Simulation summary

SOGGA run on C5Ge7Pb4 [Pm], at the lattice parameters of Sn4Ge7C5 finished: DOS within ~0.4 eV of E_F = 0.271 states/eV per atom
LDA run on Mn3Pd7 [C2/m], nonmagnetic calculation finished: DOS within ~0.4 eV of E_F = 1.669 states/eV per atom
PBEsol run on As3B2In4N3 [P3m1] finished: DOS within ~0.4 eV of E_F = 0.280 states/eV per atom
rev-vdW-DF2 run on Ir3MnO8 [R-3m], ε_[11-20] = -1%, uniaxial finished: DOS within ~0.4 eV of E_F = 0.696 states/eV per atom, spin polarisation of the electronic states near the Fermi level = 1.68 %, maximum local spin moment = 2.826 μ_B, strain energy per atom = 0.843 meV/atom, uniaxial stress σ (positive in tension) = -2.204 GPa
r²SCAN+rVV10 run on Ti2Co2SiGe [Pmc21], Pmc21 order with 67% unlike pairs finished: DOS within ~0.4 eV of E_F = 0.708 states/eV per atom
PBEsol run on B12Sc [Fm-3m], at 1.5 GPa finished: DOS within ~0.4 eV of E_F = 0.080 states/eV per atom
WC run on Mn3S4Sc [R-3m] finished: DOS within ~0.4 eV of E_F = 0.446 states/eV per atom, maximum local spin moment = 3.987 μ_B
PBEsol run on Bi3CaFe3O12Ti [R3] finished: DOS within ~0.4 eV of E_F = 0.323 states/eV per atom, spin polarisation of the electronic states near the Fermi level = -92.61 %, maximum local spin moment = 3.631 μ_B
r²SCAN+rVV10 run on B6CrNbTa4 [P2/m], at the lattice parameters of CrTa4NbC6 finished: DOS within ~0.4 eV of E_F = 0.251 states/eV per atom
r²SCAN+D3(BJ) run on MoSe8V2W [Cm], -2.4% biaxial strain parallel to (100) finished: DOS within ~0.4 eV of E_F = 0.379 states/eV per atom, strain energy per atom = 16.30 meV/atom, average of the two in-plane principal stresses (tension taken as positive) = -5.593 GPa
HSEsol run on Co2Ti5 [C2/c], at 5 GPa (remark: doubtful: the cell's symmetry or starting geometry may have kept it from a lower structure) finished: DOS within ~0.4 eV of E_F = 0.475 states/eV per atom
HSE06 run on Pd4In3Sn3 [Pm] finished: DOS within ~0.4 eV of E_F = 0.303 states/eV per atom